DFT results

tetragonal BaO₆SrZr₂ in No. 123 (shear strain of +3.6% between the [100] and [001] directions) was studied in r2SCAN meta-GGA (remark: doubtful), where its hole mass (harmonic mean over directions) equals 1.297 m_e.

NaLaTi2O6 in Pmm2 was studied in r2SCAN meta-GGA (remark: doubtful), where its hole mass (harmonic mean over directions) equals 1.385 m_e.

monoclinic HfO₈Ti₂Zr in No. 6 (+1.5% axial strain in the [010] direction) was studied in DFT (PBEsol), where its hole mass (harmonic mean over directions) equals 2.428 m_e, its energy relative to the unstrained cell equals 1.194 meV/atom and its uniaxial stress, positive in tension equals 1.394 GPa.

Within DFT-LDA, trigonal Al₃AsP₂ in No. 156 (shear strain of +1.12% between the [112̄0] and [11̄00] directions) is found to have a hole mass (harmonic mean over directions) of 0.355 m_e, an energy relative to the unstrained cell of 0.418 meV/atom and a shear stress of 0.576 GPa.

Within DFT (PBEsol), monoclinic FLi₂MnO₂ in No. 9 ((001) plane strained biaxially by +2%) (remark: doubtful: the gap is so narrow that the bands may be inverted) is found to have a hole mass (harmonic mean over directions) of 1.500 m_e.

Within DFT (PBE), orthorhombic GePbSTe in No. 59 (lattice parameters set to PbSnSTe values) is found to have a hole mass (harmonic mean over directions) of 0.131 m_e.

Within DFT (PBEsol), BiSc2F9 in Cmmm (remark: doubtful) is found to have a hole mass (harmonic mean over directions) of 0.603 m_e.

AlB5N6 in R32 (+1% biaxial strain in the (0001) plane) was studied in revPBE+D3(BJ), where its hole mass (harmonic mean over directions) equals 1.011 m_e.